Calculated properties

Crystal & Symmetry & Case & Theory & Remark & Result \\
\hline
FeB-type zirconium monogermanide & - & point defect Al$_\text{Ge}$, substituted fraction x = 1/16 & HSE & - & density of states within about 0.4 eV of the Fermi energy 0.266 states/eV per atom \\
(0 0 1) AgCa2N surface & Cmcm & film 7.3 angstroms in thickness & vdW-DF-C09 & - & surface energy γ 0.96 J/m² \\
VPt$_{7}$ & I4/mmm, #139 & - & LDA & - & density of states within about 0.2 eV of the Fermi energy 1.286 states/eV per atom; DOS spin polarization near E$_{F}$ 17.47 %; maximum site-projected spin moment 0.558 Bohr magnetons \\
Ti$_{3}$IrO(110) surface & Cmcm, #63 & 11.4 Å thick film & HSE12s & doubtful: the cells may differ in a second way, such as a distortion that only some of them made, so their differences needn't come from the stated change & E$_{vac}$ − E$_{F}$ 3.50 eV \\
In$_{6}$Te$_{2}$Se$_{3}$S & P3m1, #156 & point defect Pb$_\text{In}$ (site 6 of 6), substituted fraction x = 1/18 & PBEsol+D3 & doubtful & total magnetic moment per cell 0.240 Bohr magnetons; maximum site-projected spin moment 0.053 Bohr magnetons \\
ScHfPtPd & F$\bar{4}$3m, #216 & point defect Sc$_\text{Hf}^{×}$, 32 atoms per supercell, pure elements as reference & SevenNet-0 (machine-learned potential) & - & ΔE$_{f}$ -0.68 eV \\
FeCuO3 & R-3 & (0001) surface, 13.6 Å film & PET-OMat-S+D3(BJ) (machine-learned potential) & not the ground state & surface energy γ 1.06 J/m² \\
CoCuAl(100) surface & P2$_{1}$/m, #11 & 15.4 Å thick film & GGA-PBEsol & - & magnetization M 0.43 Bohr magnetons per atom \\
Fe$_{5}$Co$_{4}$Ni & P4/m, #83 & - & SevenNet-0 (machine-learned potential) & doubtful: it relaxed to a cell whose proportions differ from the given one's by over 8% & lowest zone-centre optic mode frequency (negative when imaginary) 62.94 cm-1 \\
Sn$_{3}$PtS$_{5}$Se$_{3}$ & Pm, #6 & - & M11 & - & computed max. energy gap near E$_{F}$ 5.529 eV; computed E$_{LUMO}$ − E$_{HOMO}$ 5.529 eV \\
Ti3Mo2Al2C3 & R3m & neutral C vacancy (site 3 of 3), 40-atom cell & r²SCAN & - & mean radial displacement of the defect's first coordination shell (positive outward) 0.006 Å; maximum change in position of a host atom 0.075 Å \\
FrY$_{2}$F$_{7}$ & Cmmm, #65 & point defect V$_\text{Y}^{×}$, 30 atoms per supercell & HSE & - & computed max. energy gap near E$_{F}$ 4.768 eV; computed E$_{LUMO}$ − E$_{HOMO}$ 1.371 eV; total magnetic moment per cell 3 Bohr magnetons; maximum site-projected spin moment 0.901 Bohr magnetons \\
Ga$_{2}$Al$_{3}$AsSb$_{4}$ & P1, #1 & point defect Pb$_\text{Al}$ (site 2 of 3), substituted fraction x = 1/12 & HSE & - & computed max. energy gap near E$_{F}$ 0.801 eV; computed E$_{LUMO}$ − E$_{HOMO}$ 0.000 eV \\
KBa2BiO5 & Immm & S substituting for O (next to 1 Bi), 1 in 20 & GGA-PBEsol & - & energy of substitution 1.77 eV \\
Ta$_{2}$WMo$_{8}$ & C2/m, #12 & - & GGA-PBEsol & - & ΔE$_{f}$ -0.08 eV per atom \\
MgBe$_{2}$S$_{3}$(010) surface & Cc, #9 & 16.4 Å thick film & r²SCAN & - & surface energy γ 0.65 J/m² \\
Cu2ZnSnS3Se & P1 & Te substituting for S (site 2 of 3), 1 in 12 & GGA-PBEsol & - & energy of substitution 0.90 eV \\
MgSc$_{2}$Se(11$\bar{2}$0) surface & R$\bar{3}$m, #166 & 5.4 Å thick film & vdW-DF2 & - & density of states within about 0.2 eV of the Fermi energy 1.190 states/eV per atom \\
La3Rh2Pt7 & C2/m & neutral Pt vacancy (7-fold site), 36-atom cell, from the pure elements & HSE & doubtful: it includes the strain energy of another functional's geometry & ΔE$_{f}$ 2.64 eV \\
SrPdAuSn$_{2}$ & Cmme, #67 & point defect Bi$_\text{Sn}$ (4-fold site), substituted fraction x = 1/12 & SG4 & - & density of states within about 0.4 eV of the Fermi energy 0.446 states/eV per atom \\
AsP3 & Cm & Sb substituting for As, 1 in 12 & optPBE-vdW & - & computed E$_{LUMO}$ − E$_{HOMO}$ 0.181 eV \\
Y6ScAlN8 & R-3m & neutral Al-on-N antisite (site 2 of 4), 48-atom cell & r2SCAN+D3(BJ) & doubtful: the moment doesn't fit the electron count, so bands are partly filled on this k-mesh & computed max. energy gap near E$_{F}$ 0.345 eV; computed E$_{LUMO}$ − E$_{HOMO}$ 0.000 eV \\
Ti3TaGa2N2 & P3m1 & Mn substituting for Ti (site 2 of 3), 1 in 12 & r²SCAN & - & density of states within about 0.4 eV of the Fermi energy 0.406 states/eV per atom; DOS spin polarization near E$_{F}$ -4.61 %; total magnetic moment per cell 3.143 Bohr magnetons; maximum site-projected spin moment 3.486 Bohr magnetons \\
NbRhCo$_{2}$ & P4/mmm, #123 & - & r2SCAN+rVV10 & doubtful: the cells may differ in a second way, such as a distortion that only some of them made, so their differences needn't come from the stated change & density of states within about 0.4 eV of the Fermi energy 0.767 states/eV per atom \\
Cs$_{2}$TaBr$_{6}$(110) surface & Fm$\bar{3}$m, #225 & 7.5 Å thick film & GGA-PBEsol & - & density of states within about 0.2 eV of the Fermi energy 1.188 states/eV per atom \\
Ge2PtS2Te2 & - & neutral Ge-on-Pt antisite in a sheet, 35-atom cell & r²SCAN & - & computed max. energy gap near E$_{F}$ 0.771 eV; computed E$_{LUMO}$ − E$_{HOMO}$ 0.771 eV \\
HfNb$_{2}$IrO$_{8}$(010) surface & Cmmm, #65 & 10.2 Å thick film & r²SCAN & doubtful: the run may have ended in a false, metastable or unconverged electronic or spin state & density of states within about 0.2 eV of the Fermi energy 0.159 states/eV per atom \\
Zr$_{3}$CoGe$_{2}$(100) surface & Pnma, #62 & 10.6 Å thick film & r²SCAN & - & density of states within about 0.2 eV of the Fermi energy 0.663 states/eV per atom \\
Fe$_{9}$Al$_{8}$In$_{4}$ & P1, #1 & - & HSE03 & - & magnetization M 0.97 Bohr magnetons per atom \\
Hf3MoC2N2 & C2 & - & r²SCAN & - & lattice constant a 6.369 Å; length of lattice vector b 9.136 Å; cell parameter along the c axis 4.463 Å; density ρ 12.25 g/cc; average nearest-neighbor distance 2.207 Å; average bond length from Hf to its 6 closest atoms 2.257 Å \\
Cs$_{2}$SiH$_{6}$(110) surface & Fm$\bar{3}$m, #225 & 11.8 Å thick film & HISS+SOC & - & computed bandgap energy 3.71 eV \\
SrSi2 & R-3m & - & OFR2 & - & density of states within about 0.4 eV of the Fermi energy 0.178 states/eV per atom \\